First-principles data

1. the Σ33 (554)[1-10] symmetric tilt grain boundary in bcc W: r²SCAN (remark: this method missed its lab check) EGB 2.772 J/m2, interfacial excess volume per unit area 0.32 angstrom
2. the Σ61 (954)[-111] symmetric tilt grain boundary in fcc Rh: GGA-PBEsol (remark: the same calculation in r2SCAN missed its lab check) EGB 1.508 J/m2
3. the Σ67 (972)[-111] symmetric tilt grain boundary in bcc Mo: RPBE (remark: the same calculation in r2SCAN missed its lab check) EGB 1.817 J/m2
4. asymmetric 50.1° grain boundary (2 -3 0)/(-2 8 -7) (Σ39) in CsCl-type NiAl: RPBE (remark: not checked against measurements) EGB 1.1 J/m2
5. Σ37 (610)[001] symmetric tilt grain boundary in CsCl-type IrAl: r²SCAN (remark: not checked against measurements) EGB 1.284 J/m2, interfacial excess volume per unit area 0.43 angstrom
6. Σ3 (110) twist grain boundary in diamond-cubic Si: GGA-PBEsol (remark: not checked against measurements) EGB 0.631 J/m2
7. asymmetric 44.4° grain boundary (1 -11 5)/(-1 -1 1) (Σ21) in fcc Ir: GGA-PBEsol (remark: not checked against measurements) EGB 1.91 J/m2
8. Σ3 asymmetric tilt grain boundary in face-centred cubic copper that joins an (11-1) plane to an (-1-15) plane about the [1-10] tilt axis: r²SCAN (remark: this method missed its lab check; a lower structure may exist) EGB 0.716 J/m2, interfacial excess volume per unit area 0.21 angstrom
9. the asymmetric 70.5° tilt grain boundary about [110], (0 0 1)/(-2 2 1) in CsCl-type RuAl: RPBE (remark: not checked against measurements) EGB 1.14 J/m2